First-principles data

1. MgAg3 (P63/mmc): r2SCAN bulk elastic modulus 88 GPa
2. Pd2AgHg(101) surface (P4/mmm): r2SCAN γ_surf 1.25 J/m²
3. Fe4Co4Al5Si3 (P-43m), spin-orbit: if heavy: r2SCAN phonon-limited resistivity at 300 K along the most conductive direction (r2SCAN, with any spin-orbit correction) 2.58 uOhm cm, resistivity anisotropy ρ_max/ρ_min (r2SCAN, with any spin-orbit correction) 1.00, Ziman resistivity ρ_e-ph at T = 77 K (r²SCAN plus SOC correction, if any) 0.16 uOhm cm, r2SCAN phonon-limited temperature coefficient of resistivity α at 300 K with any correction for spin-orbit coupling 0.457 % per K, τ_Drude (300 K, r2SCAN, SOC-corrected where applicable) 135.3 fs, unscreened free-carrier plasma energy (r2SCAN meta-GGA, any SOC correction included) 3.75 eV
4. LiThAgAs2 (P3m1): r2SCAN clamped-ion permittivity ε_∞ computed with the r2SCAN functional 12.75
5. Sr4Ta3O10 (I4/mmm): r2SCAN enthalpy of formation -3.10 eV per atom
6. Hf3CN (R-3): r2SCAN total magnetic moment per atom 0.00 μB/atom
7. Si2B11As (Cm): r2SCAN+rVV10 total magnetic moment per atom 0.00 μB/atom
8. ScTi4B6C2(0001) surface (R-3m): r2SCAN workfunction 3.29 eV
9. α-magnesium hydride (P42/mnm): r2SCAN with the gap of HSE06, with independent particles max. principal RI (λ = 450 nm) 1.94
10. Sr2Hf3O8 (C2/m): r2SCAN0 cell volume per atom 15.0 A^3/atom
11. NaVMo2Se6 (P63/mcm): r2SCAN bulk elastic modulus 39 GPa
12. PbPtSe3 (Cmcm): HSE06 theoretical bandgap energy 0.00 eV
13. K3LiGeO4 (P21/c): HSE06 theoretical smallest direct gap 5.22 eV
14. ZnAl3ZrN5 (R3m): a fit to the RPA's screening (on r2SCAN's bands) range-separation parameter 1.40 Å⁻¹
15. AgThNTe (P4/nmm): r2SCANh theoretical smallest direct gap 2.19 eV, theoretical density 9.03 g cm⁻³, signed distance to the hull of all other phases (positive above) -7 meV atom⁻¹
16. Bi2MgTiO6 (bismuth magnesium titanate) (R3): HSEsol enthalpy of formation -2.16 eV per atom
17. TaRu3C(110) surface (Pm-3m): r2SCAN workfunction 4.28 eV
18. ZrPd2Pt (Cmcm), spin-orbit: if heavy: Ziman's formula (on r2SCAN's electron-phonon coupling, with PBEsol's spin-orbit correction) r2SCAN phonon-limited temperature coefficient of resistivity α at 300 K with any correction for spin-orbit coupling 0.358 % per K
19. Cs3TaO4 (P-43m): PBE0 cell volume per atom 27.7 A^3/atom
20. K2Ge2O3 (I213): r2SCAN total magnetic moment per atom 0.00 μB/atom
21. BaZnBi2 (I4/mmm): r2SCAN enthalpy of formation -0.61 eV per atom
22. PbHfCl6 (R-3): r2SCAN+rVV10 cell volume per atom 27.3 A^3/atom
23. CaAu2Si2 (I4/mmm): r2SCAN r2SCAN electron-phonon resistivity at 300 K in the lowest-resistivity direction 10.26 uOhm cm, resistivity anisotropy ρ_max/ρ_min (r2SCAN) 1.55, phonon contribution to the resistivity at 77 K (Ziman formula, r2SCAN meta-GGA) 2.41 uOhm cm, phonon-limited temperature coefficient of resistivity α (r2SCAN, 300 K) 0.363 % per K, Drude mean free time of electrons at 300 K from the r2SCAN functional 11.2 fs, Drude plasma frequency calculated with r2SCAN 5.70 eV
24. In4S3 (Pnnm), temperature: 300, bands: hse06, carriers: electrons, doping: 19: strained cells' stresses (r2SCAN) input longitudinal modulus for the AMSET calculation 53 GPa
25. Fe3Ag3Au2 (P4/mmm): r2SCAN shear modulus G 33 GPa, E-modulus 91 GPa
26. Nb2Ni(332) surface (I4/mcm), no spin: r2SCAN γ_surf 2.52 J/m²
27. YBiSb2O8 (P2/c): r2SCAN enthalpy of formation -2.01 eV per atom
28. CsBiSb (C2/m): r2SCAN+rVV10 (remark: with spin-orbit coupling) signed distance to the hull of all other phases (positive above) 76 meV atom⁻¹
29. zeta-dimanganese nitride: r2SCAN cell volume per atom 11.1 A^3/atom
30. ZnBe15O16 (P-4m2), temperature: 300: r2SCAN direction-averaged phonon thermal conductivity of the isotopically pure crystal at 300 K from the Boltzmann transport equation with r2SCAN 181.93 W/mK, Γ_4ph/Γ_total of heat-carrying phonons at 300 K (r2SCAN, BTE) 4.0 %, phonon mean free path at which the normalized cumulative κ_L reaches 0.5 (BTE with r2SCAN, T = 300 K) 85.9 nm
31. Na2CdSnS4 (Pmn21): r2SCAN+rVV10 (remark: without LO-TO splitting) highest Γ-point phonon frequency 368 1/cm
32. LiMgTa2O4F (P-6c2), temperature: 300: Boltzmann equation in r2SCAN Tr(κ_L)/3 at 300 K from DFT (r2SCAN) and the Boltzmann transport equation 13.56 W/mK, κ_lat along the lowest-conductivity axis (T = 300 K, r²SCAN) 3.67 W/mK, κ_L,max/κ_L,min (r2SCAN, 300 K) 5, mode-averaged phonon linewidth normalized by frequency at 300 K with the r2SCAN meta-GGA 1.7 %, r2SCAN BTE coherent share of κ_lat at 300 K 4.01 %